Simulation summary

Formula	Symmetry	System	Theory	Remark	Surface energy σ [J m⁻²]
Ca3Pt2In3(10-10) slab	P-62m	film thickness 6.4 Å	HSEsol	doubtful: it includes the strain energy of another functional's geometry	0.97
MgBe2P2(11-20) slab	P-3m1	film thickness 10.9 Å	HSEsol	doubtful: it includes the strain energy of another functional's geometry	1.02
MgZrSb(001) slab	I4/mmm	film thickness 14.7 Å	PET-OMat-S (machine-learned potential)	-	0.48
SrAg2SbAs(100) slab	P4/nmm	film thickness 11.5 Å	LDA	doubtful: it includes the strain energy of another functional's geometry	0.78
Hf2ZrNbN4(100) slab	I-4m2	film thickness 11.2 Å	PBEsol	-	1.58
MgCe2Ni2(100) slab	P4/mbm	film thickness 11.2 Å	PBEsol	-	1.41
V4CrMn3(110) slab	P4/mmm	film thickness 4.0 Å	SevenNet-0 (machine-learned potential)	-	2.83
KLaS2	R-3m	(11-20) surface, 8.5 Å film	r2SCAN	-	0.71
Pt4Au(110) slab	I4/m	film thickness 13.3 Å	optPBE-vdW	doubtful: it includes the strain energy of another functional's geometry	2.03
Rb2AgPS4(001) slab	P-1	film thickness 10.1 Å	r²SCAN+D4+SOC	doubtful: it includes the strain energy of another functional's geometry	0.21
dicalcium plumbide (Ca2Pb)	Pnma	(100)-oriented surface, film thickness 18.4 Å	PBEsol	-	0.67
Sc2GeTe4(001) slab	P-1	film thickness 6.4 Å	PET-OMAD-S (machine-learned potential)	-	0.49